DFT results

Task: estimate the DFT-PBE result for Sc1 Si1 Zn1 in P-6m2.
Answer: electronic density of states near the Fermi level (within about 0.4 eV) 0.419 states/eV per atom

Q: What does DFT-r2SCAN give for indium replacing aluminum in Al1 As1 Ga1 P1 in R3m (substituted fraction x = 1/7)?
A: The lattice parameter a is 3.956 Å, the c lattice constant is 19.40 Å, the average of the 4 shortest interatomic distances from the doping site is 2.563 Å and the ΔV/V (per-atom volumes) is 1.605 %.

Task: estimate the HSE06@PBE result for 3C-SiC in F-43m.
Answer: computed E_gap 2.26 eV
Measurements on it find a band gap of 2.39 eV (3C).

Task: estimate the DFT-r2SCAN result for rubidium replacing potassium in perovskite KMgF3 (substituted fraction x = 1/7).
Answer: lattice parameter a 3.983 Å, average of the 12 shortest interatomic distances from the doping site 2.843 Å and ΔV/V (per-atom volumes) 0.897 %